HSE06 hybrid DFT gives the (V_Hf + Li_i) complex in monoclinic HfO2 (space group P21/c, No. 14) (remark: the host may rearrange around v_Hf(-2)) an Eb (V_Hf^{-2} + Li_i^{+1} -> (V_Hf-Li_i)^{-1}, isolated defects minus complex) of 3.18 eV.
HSE06 hybrid DFT predicts that the (La_Zr + Nb_Zr) complex in monoclinic ZrO2 has an Eb (La_Zr^{0} + Nb_Zr^{+1} -> (La_Zr-Nb_Zr)^{+1}, isolated defects minus complex) of 0.23 eV, an Eb (La_Zr^{-1} + Nb_Zr^{+1} -> (La_Zr-Nb_Zr)^{0}, isolated defects minus complex) of 0.32 eV, an Eb (La_Zr^{-1} + Nb_Zr^{0} -> (La_Zr-Nb_Zr)^{-1}, isolated defects minus complex) of 0.11 eV and an Eb (La_Zr^{-1} + Nb_Zr^{-1} -> (La_Zr-Nb_Zr)^{-2}, isolated defects minus complex) of -0.07 eV.
r2SCAN meta-GGA predicts that the (C_Si + Hf_Si) complex in low quartz (SiO2) (remark: C_Si–Hf_Si can rearrange into a lower defect) has an Eb (C_Si^{+1} + Hf_Si^{0} -> (C_Si-Hf_Si)^{+1}, isolated defects minus complex) of 0.96 eV and an Eb (C_Si^{0} + Hf_Si^{0} -> (C_Si-Hf_Si)^{0}, isolated defects minus complex) of 0.72 eV.